{"compound": "C54 TiSi2", "space_group": "Fddd, no. 70", "system": "silver-for-titanium substitution (Ag_Ti), 1/12 substitution", "method": "HSE06", "remark": "doubtful: it includes the strain energy of another functional's geometry", "ΔE_sub [eV]": 3.89}
{"compound": "Al3Cu2PtZr3", "space_group": "P-62m, no. 189", "method": "PBEsol", "incompressibility [GPa]": 143}
{"compound": "scheelite-type WBaO4", "system": "sodium-for-barium substitution (Na_Ba), 1/8 substitution", "method": "r²SCAN+rVV10", "total spin moment ms of the cell [μ_B]": 1, "highest spin magnetic moment among all atomic sites [μ_B]": 0.071}
{"compound": "TiSrF6", "space_group": "Fm-3m, no. 225", "method": "PET-MAD-S 1.6 (machine-learned potential)", "frequency of the lowest Γ-point optical mode (negative values denote imaginary frequencies) [cm-1]": -28.87}
{"compound": "PtSnTiS6", "space_group": "R3, no. 146", "system": "2D form, 1L", "method": "mTASK", "electron band mass [m_e]": 1.14}
{"compound": "V3SrO7", "space_group": "Pmmn, no. 59", "method": "DSH", "calculated energy separation between the highest filled and lowest empty states [eV]": 5.997, "highest spin magnetic moment among all atomic sites [μ_B]": 0.837}
{"compound": "moganite (SiO2)", "system": "hydrogen-for-oxygen substitution (H_O) (site 1 of 3), 1/24 substitution", "method": "DD-RSH-CAM", "calculated energy separation between the highest filled and lowest empty states [eV]": 5.342, "total spin moment ms of the cell [μ_B]": 1, "highest spin magnetic moment among all atomic sites [μ_B]": 0.141}
{"compound": "Ni6Pt2Ge3Si5", "space_group": "Pm, no. 6", "system": "neutral silicon vacancy (V_Si) (site 4 of 5), 32 atoms per supercell", "method": "r2SCAN", "electronic density of states near the Fermi level (within about 0.4 eV) [states/eV per atom]": 0.301}
{"compound": "ilmenite-type TiMgO3 (10-11) surface", "system": "8.3-Å-thick slab", "method": "HSE06", "E_vac − E_VBM [eV]": 7.20}
{"compound": "HfCu2SSe2", "space_group": "P-1, no. 2", "method": "vdW-DF3-opt1", "calculated largest Eg near the Fermi energy [eV]": 0.631, "calculated energy separation between the highest filled and lowest empty states [eV]": 0.631}
{"compound": "CoCuIn", "space_group": "Cmcm", "system": "Au substituting for Co, 1 in 8", "method": "PBEsol", "electronic density of states near the Fermi level (within about 0.4 eV) [states/eV per atom]": 0.716, "spin polarisation in the vicinity of the Fermi level [%]": -5.56, "total spin moment ms of the cell [μ_B]": 1.171, "highest spin magnetic moment among all atomic sites [μ_B]": 1.391}
{"compound": "GaIn2La6Ge", "space_group": "F222, no. 22", "method": "LDA", "formation energy [eV/atom]": -0.53}
{"compound": "AlFe (001) surface", "space_group": "Imma, no. 74", "system": "12.2-Å-thick slab", "method": "r2SCAN", "average distance from each atom to its closest neighbor [Å]": 2.470, "height difference between the highest and lowest nuclei in the film [Å]": 10.40, "minimum nearest-neighbour distance [Å]": 2.377}
{"compound": "AuPtLaSi2 (100) surface", "space_group": "P4/nmm, no. 129", "system": "10.8-Å-thick slab", "method": "SCAN+rVV10", "remark": "doubtful: it includes the strain energy of another functional's geometry", "specific surface energy [J/m^2]": 1.61}
{"compound": "AuFeSr2O6 (11-20) surface", "space_group": "R-3, no. 148", "system": "11.2-Å-thick slab", "method": "HSEsol", "remark": "not the ground state", "highest spin magnetic moment among all atomic sites [μ_B]": 3.460}
{"compound": "Zr3TiRh4", "space_group": "P4/mmm", "system": "(110) surface, 8.8 Å film", "method": "PET-OMAD-S (machine-learned potential)", "specific surface energy [J/m^2]": 1.61}
{"compound": "MoV2Te6", "space_group": "C2/m, no. 12", "method": "r²SCAN+D3(BJ)", "electronic density of states near the Fermi level (within about 0.2 eV) [states/eV per atom]": 0.345}
{"compound": "HgPo", "space_group": "P3121", "system": "(10-10) surface, 13.3 Å film", "method": "rev-vdW-DF2", "electron affinity [eV]": 4.41}
{"compound": "Zn7Ni5Zr", "space_group": "C2, no. 5", "system": "neutral zinc vacancy (V_Zn) (next to 5 Ni, 8 Zn and 1 Zr), 26 atoms per supercell", "method": "r2SCAN", "mean outward relaxation of the nearest neighbours around the defect [Å]": -0.025, "largest displacement of a host atom [Å]": 0.171}
{"compound": "YAsSe (010) surface", "space_group": "Pnma, no. 62", "system": "7.7-Å-thick slab", "method": "HSE12s", "calculated electronic band gap [eV]": 0.64}
{"compound": "HfSeTe", "space_group": "P3m1", "system": "As substituting for Se (site 1 of 4), 1 in 16", "method": "LDA", "remark": "doubtful: it includes the strain energy of another functional's geometry", "ΔE_sub [eV]": 1.65}
{"compound": "ReCs3O4 (100) surface", "space_group": "I-42m, no. 121", "system": "13.4-Å-thick slab", "method": "HSE06", "calculated electronic band gap [eV]": 2.11}
{"compound": "Ta5Si3", "space_group": "Fmmm, no. 69", "system": "cadmium-for-silicon substitution (Cd_Si) (10-fold site), 1/12 substitution", "method": "r2SCAN", "lattice constant a [Å]": 9.286, "b lattice parameter [Å]": 9.287, "c-axis length [Å]": 11.89, "average bond length at the dopant site (10 nearest neighbors) [Å]": 2.844, "atomic volume change ΔΩ/Ω0 [%]": 1.448}
{"compound": "Mn2PbI6", "space_group": "C2/m, no. 12", "system": "2D form, 2L", "method": "MS0", "E_vac − E_VBM [eV]": 6.05}